First-principles data

## fluorite-type cobalt disilicide (Fm-3m), Ga atom occupying a Co lattice site (Ga_Co), 1 in 8
DFT-LDA results
N(E) within ~0.4 eV of EF: 0.245 states/eV per atom

## gamma′-TiCo3
vdW-DF-cx results
N(E) within ~0.4 eV of EF: 1.269 states/eV per atom
spin polarization ratio near the Fermi energy: -48.08 %
highest spin moment of any atom: 1.001 μ_B

## Mn5Si3-type pentatitanium trisilicide, C atom occupying a Si lattice site (C_Si), 16.7% C
r²SCAN results
N(E) within ~0.4 eV of EF: 0.641 states/eV per atom

## BaNbNiAs2 (I-4m2)
HSE results
N(E) within ~0.4 eV of EF: 0.513 states/eV per atom

## Y8SiSe3S4 (R-3m), neutral S vacancy (site 1 of 2), 32-atom cell
r²SCAN results
N(E) within ~0.4 eV of EF: 0.381 states/eV per atom

## Ta2Fe3Sn (P63/mmc), In atom occupying a Sn lattice site (In_Sn), 1 in 6
r2SCAN+rVV10 results
N(E) within ~0.4 eV of EF: 0.771 states/eV per atom
spin polarization ratio near the Fermi energy: 41.99 %
net magnetic moment of the simulation cell (spin only): 37.76 μ_B
highest spin moment of any atom: 2.351 μ_B

## Mg4La2PtPd (Amm2), Y atom occupying a La lattice site (Y_La) (next to 10 Mg and 3 Pd), 1 in 6
GGA-PBEsol results
N(E) within ~0.4 eV of EF: 0.572 states/eV per atom

## YMnPt6 (P4/mmm)
GGA-PBEsol results
N(E) within ~0.4 eV of EF: 0.749 states/eV per atom
spin polarization ratio near the Fermi energy: 17.58 %
highest spin moment of any atom: 3.795 μ_B

## alpha-Ta2C (P-3m1), Cl substituting for C, 11.1% Cl
OFR2 results
N(E) within ~0.4 eV of EF: 0.376 states/eV per atom

## Co2Al5 (P63/mmc)
vdW-DF-cx results
N(E) within ~0.4 eV of EF: 0.283 states/eV per atom

## ZrNiSi2 (Cmcm), Al atom occupying a Ni lattice site (Al_Ni), 1 in 8
r²SCAN results
N(E) within ~0.4 eV of EF: 0.318 states/eV per atom

## ordered Ge0.4Si0.6C (P1), In atom occupying a Ge lattice site (In_Ge) (next to 1 C), 1 in 8
GGA-PBEsol results
N(E) within ~0.4 eV of EF: 0.115 states/eV per atom